formula, symmetry, system, method, remark, result
a-Al2O3 slab with 7.2 surface OH per nm², -, "reaction Mo(CO)6 → Mo(CO)5* + CO at a full inhibitor layer of butyl(dimethylamino)dimethylsilane (bound by SiMe2(nBu)(NMe2) + H* → SiC6H15* + C2H7N; 2.7 per nm²), lateral cell area 1.11 nm², under 10 Pa of gas", transition-state theory on optB88-vdW//r2SCAN+rVV10, "not checked against measurements; from a constrained structure, not a true saddle; one patch of a glass that a learned potential made; the slab has a lower form; with estimated vibrations", "activation energy of the reaction from the adsorbed state, from the local Arrhenius slope at 250 °C 5.84 eV; log10 k_fwd (k_fwd in s⁻¹, adsorbed reactant) at 250 °C -44.0; decadic logarithm of the reaction probability per incident molecule at 250 °C -55.2"
"In-Ga-Zn oxide (amorphous, 2:1:1 metal atomic ratio)", -, "In atom (bonded to 5 O at 2.00 to 2.32 Å), undefected host, quenched structure no. 5", r2SCAN, "such values missed their lab check, which had only other elements; a learned potential made the glass", C_Q (e²qQ/h) of ¹¹⁵In -285 MHz; electric field gradient asymmetry parameter 0.70
reaction AlCpCl* → Al(Cp)* + Cl* on Al-terminated γ-TiAl(110), -, -, rev-vdW-DF2, -, "Al–Cl distance in the transition state, breaking bond 3.43 angstrom; TS imaginary mode frequency with a frozen slab (absolute value) 49 1/cm; net Bader charge of the adsorbate at the transition state -1.14 e; zero-point vibrational energy correction to the forward reaction barrier -0.01 eV"
V_O in a-In-Ga-O (In:Ga = 3:1), -, "Δμ = 0 relative to ½O2, EF = CBM, sample 4 with 180 atoms", HSE06 (relaxed in HSE06), a learned potential made the glass; not checked against measurements; the highest saddle's energy is only estimated; corrected for the glass's own relaxation; a lower path may be missing, "formation plus migration energy for long-range diffusion, from the lowest-energy site, charge state +2 2.41 eV"
"dried amorphous SiO2, with strained, exposed Si and 1.4 free OH per nm²", -, "F atom (in C5HF6O2; bonded to C; one of 6 alike) of reacted hexafluoroacetylacetone (enol) (split into C5HF6O2 (on Si) and H (on O)), coverage 0.69 per nm²", r2SCAN ΔSCF on r2SCAN+rVV10 geometries, "its lab check passed, but had no case like this; one small patch, and a learned potential made the glass; the surface is metastable, as it has a lower form; other products may be lower", "F 1s binding energy (referenced to the vacuum level of the adsorbate-free surface, calibrated to one measured line) 693.80 eV"
HCO* → CH* + O* on Ir(111) precovered with 7.8 O/nm², -, simulation cell of 1.03 nm² in the surface plane, optB88-vdW//rev-vdW-DF2, the same calculation in rev-vdW-DF2 missed its lab check on clean surfaces' barriers, "reaction barrier measured from the adsorbed reactant 1.89 eV; reverse activation barrier from the separately adsorbed products 0.93 eV; transition-state energy relative to that on the clean surface, both referenced to the gas phase 1.31 eV"
a-InGaZnO4 at a low density of 5.24 g/cm³, -, "O atom (bonded to 1 Ga and 3 Zn; 3.51 Å from the defect) at interstitial H (charge +1; as a hydroxyl; nearest metals In at 2.6 Å, Zn at 2.7 Å, Zn at 2.7 Å, Zn at 2.7 Å and Ga at 3.3 Å)", r2SCAN, "not checked against measurements; a learned potential made the glass; without the cell's charged background, about 0.2 eV higher per unit of positive charge; with the core hole its sign may differ", initial-state contribution to the O 1s binding energy shift from the average over O atoms in the defect-free film 0.24 eV; initial-state ΔBE(O 1s) vs. the same atom without the defect 0.23 eV
Al1 Mo3, Pm-3n, "O_i, p(O2) = 1 bar, compound formation neglected", r2SCAN, not checked against measurements, log₁₀ solubility of O (O/host atomic ratio) at 100 °C -4.1; log₁₀ solubility of O (O/host atomic ratio) at 400 °C -4.1; log₁₀ solubility of O (O/host atomic ratio) at 800 °C -4.0